Crystal & Symmetry & Case & Theory & Remark & Result \\
\hline
w-aluminum nitride & - & Ti substituting for Al adjacent to Mg substituting for Al, in the q = 0 charge state & r2SCAN & - & Bader charge of one N atom 1.2 Å from the defect center -2.04 e; Bader charge of one N atom 2.0 Å from the defect center -2.15 e; average Bader charge of 2 N atoms 2.6 Å from the defect center -2.37 e; Bader charge of one Al atom 2.7 Å from the defect center 2.40 e; average Bader charge of 2 N atoms 3.0 Å from the defect center -2.15 e; Bader charge of one N atom 3.4 Å from the defect center -2.37 e \\
heavily doped AlP (F-43m) with 3.12% substitution of Al by Zn ([Zn] = 7.6×10²⁰ cm⁻³) & - & periodic dopants in charge state q = 0, undoped lattice parameters from r2SCAN, w/o SOC & HSE06 on r2SCAN geometries & not checked against measurements & doping-induced valence band edge shift (aligned at the host cores) 0.142 eV; VBM spectral weight 91 %; percentage contribution of zinc to the valence band maximum (VBM) 3.3 %; doping-induced conduction band edge shift (aligned at the host cores) 0.069 eV; conduction-band-edge spectral weight after doping 99 %; projection of the CBM state onto Zn 1.1 % \\
bare bixbyite In2O3(111) & - & ligand transfer O* + SOBr2 → O-SOBr* + Br*, which hands Br to a top In atom (originally bonded to 5 O), 1.78 nm² cell & r2SCAN+rVV10 & - & zero-point correction to the activation barrier from the adsorbed state -0.02 eV; ZPE correction to the transition-state energy (vs. separated reactants) 0.00 eV; zero-point vibrational energy correction to the adsorption energy before reaction 0.02 eV; ZPE(product) − ZPE(separated reactants) 0.03 eV \\
Al2SbAs & P-4m2 & Ge on Sb's site, an ordered alloy & r2SCAN+rVV10 with HSE06 band edges & not converged with the cell's size; spin-orbit coupling matters here, and is left out; this method missed its lab check & acceptor ionization energy (0/−1) 0.34 eV; acceptor level (0/−1) below E$_c$ 0.99 eV \\